First-principles data

With r2SCAN on HSE06 geometries, we obtain for V<sub>Ge</sub> in zinc-blende Si<sub>0.5</sub>Ge<sub>0.5</sub> (atomically ordered alloy, nearly Cs-symmetric defect with q = -1 and S = 1/2) (remark: a lower, rearranged state exists; the state is in doubt; the ground state is unsure) a net unpaired spin on all germanium atoms combined of 0.30 electrons and a net unpaired spin on all silicon atoms combined of 0.70 electrons.